DFT results

Compound & Symmetry & Case & Theory & Remark & Result \\
\hline
the Σ53 (6-41)[11-2] symmetric tilt grain boundary in bcc Ta & - & - & r2SCAN & not checked against measurements & bulk cleavage energy on the grain boundary planes 5.57 J m⁻² \\
the reaction cyclo[CCCH(O)CHCHCH]* → CHCHCHCCCHO* on Ru(10-11) & - & - & optB88-vdW//rev-vdW-DF2 & not checked against measurements & energy of reaction with all species adsorbed separately -0.67 eV \\
aqueous conversion of [HfBr(OH)3(H2O)2] (distorted octahedral, singlet) to [HfBr(OH)3(H2O)3] (pentagonal bipyramidal, singlet) & - & H₂O(l) used to balance the equation & ωB97M-V/SMD//B3LYP-D4 with no outer waters & not checked against measurements & standard-state Gibbs free energy change (25 °C) 27.2 kJ/mol \\
melt-quenched amorphous InGaZnO$_4$ (quench rate 3 K/ps) & - & Zn atom (with a share of the trapped electrons; neighbours O at 1.95, 1.95 and 2.04 Å; nearest metal Zn at 2.51 Å; 1.44 Å from the defect) at an O vacancy (charge 0; the missing O was bonded to 1 In, 1 Ga and 2 Zn; nearest metals Zn at 1.4 Å, Zn at 1.7 Å, In at 2.3 Å, Ga at 2.7 Å and Ga at 3.1 Å) & HSE06 ΔSCF on r2SCAN geometries & not checked against measurements; a learned potential made the glass; includes a lasting rearrangement of the glass & Zn 2p chemical shift in binding energy, referenced to the average of all Zn sites in the defect-free film -0.34 eV \\
alpha-quartz O$_2$Si & P3$_2$21 & C substituting for Si, charge 0, C2 symmetry, local vibrational mode: the 2nd highest of 6, in a phonon gap & HSE06 at r2SCAN's lattice & its lab check passed, but had no case like this & vibrational frequency in the harmonic approximation 1052 cm⁻¹ \\
Hf$_{0.5}$Zr$_{0.5}$O$_2$ in the tetragonal P42/nmc structure with Ca replacing 6.25% of the cations, charge-balanced by vacancies on 3.12% of the O sites & - & cell and ions relaxed to zero stress, single Hf$_{15}$Zr$_{15}$Ca$_2$O$_{62}$ SQS cell & r2SCAN & the same calculation in r2SCAN+rVV10 missed its lab check; the tetragonal cell is distorted, and is tetragonal only on average & ε$_r$^S (static, mean) 31.7; minimum principal value of the static relative permittivity tensor at fixed strain 26.4; intermediate principal value of the clamped static dielectric tensor 31.2; greatest principal value of the static relative permittivity tensor at zero strain change 37.5 \\
gaseous Mo(CO)5 & - & - & ωB97M-V//PBE0-D3(BJ) & - & spin multiplicity 2S+1 of the electronic ground state 1 \\
F-43m 3C-SiC with Ga impurities filling 3.12% of the C sites (N_Ga = 1.5×10²¹ cm⁻³) & - & periodic neutral impurities, r2SCAN lattice of the undoped host, spin-orbit coupling neglected & r2SCAN & not checked against measurements; the valence band edge is ill-defined & calculated mean energy of the lowest majority-spin impurity band in the gap (above the valence band edge) 0.55 eV; calculated bottom of the lowest majority-spin impurity band in the gap (above the valence band edge) 0.36 eV; calculated top of the lowest majority-spin impurity band in the gap (above the valence band edge) 1.04 eV; occupation of the lowest in-gap majority-spin impurity band 100 %; share on Ga of the lowest majority-spin impurity band in the gap 31 %; share on Ga's neighbors of the lowest majority-spin impurity band in the gap 26 % \\
a-TiO$_2$ with an OH site density of 4.1 sites/nm² & - & reaction O-H* + Hf(MeCp)2Me2 → O-Hf(MeCp)2Me* + CH4 (Hf(MeCp)2Me2 = dimethylbis(methylcyclopentadienyl)hafnium), surface cell area 1.46 nm² & ωB97M-V//r2SCAN+rVV10 & not checked against measurements; one patch of a glass that a learned potential made & energy of the adsorbed products relative to the separated reactants -3.24 eV; net reaction energy with reactants and products at infinite separation -2.93 eV; by-product desorption energy 0.31 eV \\
a-InGaO (In:Ga = 1:5) & - & O atom (of those within 4 Å) whose 1s level changes most at an O vacancy holding one H (charge +1) & r2SCAN & such values missed their lab check; a learned potential made the glass; some sites include a lasting rearrangement of the glass & site-averaged magnitude of C_Q for ¹⁷O (6 sites) 4.34 MHz; minimum absolute nuclear quadrupole coupling constant C_Q of oxygen-17 among 6 sites 1.78 MHz; largest absolute ¹⁷O quadrupole coupling constant C_Q among 6 sites 5.71 MHz; 1σ variation over 6 sites in the unsigned ¹⁷O NMR quadrupolar coupling C_Q 1.54 MHz \\
ferroelectric LiO$_3$Ta & - & Cl at an interstitial site & DD-RSH-CAM & a lower state may be missing; the guest may have taken a host atom's site; this method missed its lab check & (3+/+) CTL above the VBM 2.64 eV; (3+/+) CTL below the CBM 3.98 eV; (+/-) CTL above the VBM 3.48 eV; (+/-) CTL below the CBM 3.14 eV \\
Al$_3$Sc & Pm$\bar{3}$m & Rh substituting for Al & r2SCAN & - & Bader charge on Rh -2.35 e; Rh magnetic moment 0.0 μ_B; relaxation volume -2.9 Å3; minimum Rh-Al distance 2.76 Å; minimum Rh-Sc distance 2.95 Å \\